First-principles data

PBEsol+D3 predicts that orthorhombic PNO2F6 in Cmmm (at 0.5 GPa) (remark: doubtful: it relaxed to a cell whose proportions differ from the given one's by over 8%) has a calculated electronic band gap of 2.6 eV.
PET-OMAD-S (machine-learned potential) predicts that tetragonal Ta3ZrW2 in P4/mmm (remark: without LO-TO splitting) has an ω_max(Γ) of 181 cm^-1.
PET-OMat-S (machine-learned potential) predicts that tetragonal B3N2P in I-4m2 (under uniaxial strain of +3% in the [100] direction) has an E(ε) − E(0) of 9.968 meV/atom and a longitudinal stress in uniaxial tension (+) or compression (−) of 13.48 GPa.
DFT-r2SCAN predicts that orthorhombic Ba2Cu3Ga in Pmm2 (remark: without LO-TO splitting) has an ω_max(Γ) of 175 cm^-1.
r²SCAN+D3(BJ) gives CsRb2MgBr5 in Immm (-1.5% biaxial strain in the (100) plane) an average volume per atom of 36 Å^3/atom.
HISS gives trigonal Ti3MoSi2 in P-3m1 (fixed Ti3MoAl2 cell) an electronic density of states near the Fermi level (within about 0.2 eV) of 0.514 states/eV per atom.
DFT-PBEsol predicts that rhombohedral InAlN2 in R3m (-1.6% (10-10) biaxial strain) has a lowest optical phonon frequency at Γ (imaginary shown as negative) of 133.1 cm^-1, a direction-averaged lattice contribution to the thermal conductivity at 300 K of 84.00 W/(m K), an in-plane (⊥ c) lattice thermal conductivity at 300 K of 93.81 W/(m K), a c-axis phonon thermal conductivity κph at T = 300 K of 64.39 W/(m K) and a direction-averaged lattice contribution to the thermal conductivity at 300 K with every element isotopically pure of 84.94 W/(m K).
DFT-PBEsol predicts that trigonal InAlSb2 in P3m1 ((11-20) plane strained biaxially by +4.5%, remaining dimensions unchanged) has an E(ε) − E(0) of 40.15 meV/atom and a mean in-plane normal stress in the tension-positive convention of 4.158 GPa.
DFT-r2SCAN gives Sr2Sn in Fm-3m a reciprocal of the direction-averaged inverse hole effective mass of 0.568 m₀.
DFT-r2SCAN gives orthorhombic HfTaV2C4 in Cmmm a calculated electronic band gap of 0.0 eV.
LDA (VWN) predicts that monoclinic Nb2Mo4IrAl in Pm has an electronic density of states near the Fermi level (within about 0.2 eV) of 1.157 states/eV per atom.
DFT (LDA) predicts that orthorhombic Si2CGe in Pmm2 (under uniaxial strain of -0.75% in the [010] direction) has an electronic density of states near the Fermi level (within about 0.2 eV) of 0.188 states/eV per atom and an average vF of 5.490 10⁵ m/s.
DFT-PBEsol gives tetragonal SrRuGe3 in I4mm an average volume per atom of 20 Å^3/atom.
DFT-r2SCAN gives monoclinic ScNbO4 in C2/m a reciprocal of the direction-averaged inverse hole effective mass of 5.795 m₀, a Voigt–Reuss–Hill shear modulus of 54.28 GPa, a Hill Young's modulus EH of 146.8 GPa, a total-energy difference E − E_P2/c of 22.79 meV/atom and a Poisson's ratio (Hill) of 0.353.
DD-r²SCANH gives monoclinic YLu2F3Br6 in C2/m a calculated electronic band gap of 6.5 eV.
rSCAN gives tetragonal Sc4Hf2AlInC2 in I4/mmm (remark: doubtful: it includes the strain energy of another functional's geometry) an E_f of -0.7 eV per atom.
SCAN+rVV10 predicts that tetragonal Hf2Pt3 in I4/mmm has an average volume per atom of 17 Å^3/atom.
r²SCAN+SOC predicts that tetragonal Nb2IrPt5 in I4/mmm (under uniaxial strain of -2% in the [100] direction) has an electronic density of states near the Fermi level (within about 0.2 eV) of 0.881 states/eV per atom, an E(ε) − E(0) of 6.731 meV/atom and a longitudinal stress in uniaxial tension (+) or compression (−) of -7.268 GPa.
DFT-r2SCAN gives Zn2SnSiN4 in I-4 (-1% biaxial strain in the (001) plane) an E(ε) − E(0) of 1.672 meV/atom and a mean in-plane normal stress in the tension-positive convention of -2.307 GPa.
DFT-PBEsol predicts that orthorhombic Ag4Cu in Immm has an average volume per atom of 16 Å^3/atom.
DFT (LDA) gives tetragonal Hf2SnSb3 in P-4m2 an electronic density of states near the Fermi level (within about 0.4 eV) of 0.368 states/eV per atom.
vdW-DF-cx gives tetragonal LaSc2Ga3 in P4/mmm an E_f of -0.6 eV per atom.
rVV10 predicts that monoclinic In2BiSbS2 in Cm has a Voigt–Reuss–Hill shear modulus of 8.93 GPa, a Hill Young's modulus EH of 23.18 GPa and a Poisson's ratio (Hill) of 0.298.
DFT-r2SCAN predicts that rhombohedral ScAsO3 in R3m has a D_calc of 3.836 g cm⁻³, a mean nearest-neighbour distance of 1.850 Å, an a of 5.748 Å, a unit-cell edge length c of 7.619 Å and an average of the 6 shortest interatomic distances from the Sc site of 2.141 Å.
EAM (force field) gives tetragonal AuCu4 in I4/m a Voigt–Reuss–Hill shear modulus of 19.07 GPa, a Hill Young's modulus EH of 53.88 GPa, a C11 of 129.8 GPa, a C12 of 85.81 GPa, a C13 of 95.85 GPa and a C33 of 114.2 GPa.
RS-DDH predicts that BiSbSTe2 in Cm has a calculated smallest direct gap of 0.616 eV.
DD-r²SCANH gives tetragonal InAl4Sb5 in I-4 a calculated electronic band gap of 1.8 eV.
PBEsol+SOC gives hexagonal YPd2Al3 in P6/mmm (+1.5% (10-10) biaxial strain) an electronic density of states near the Fermi level (within about 0.2 eV) of 0.423 states/eV per atom.
optB88-vdW predicts that triclinic CuAgB2Se4 in P-1 (remark: doubtful: it includes the strain energy of another functional's geometry) has an E_mix (ref. CuBSe2 and AgBSe2, both C2/m) of 1.347 meV/atom.
DFT-PBEsol predicts that orthorhombic Mg2SiO4 in Cmc21 (+2.4% (001) biaxial strain) has a lowest optical phonon frequency at Γ (imaginary shown as negative) of 85.66 cm^-1, a mean electronic dielectric constant ε∞ of 3.368 and a static refractive index n(0) averaged over directions of 1.835. Experiment gives unstrained Mg2SiO4 (olivine) a refractive index of 1.651 (at 589 nm, mean index).
r²SCANh gives rhombohedral CdZn2In2O6 in R3m a calculated smallest direct gap of 1.765 eV.
HSEsol predicts that orthorhombic NbRuRhCu in Pmmm (fixed NbRuNiCu cell) has a calculated electronic band gap of 0.0 eV.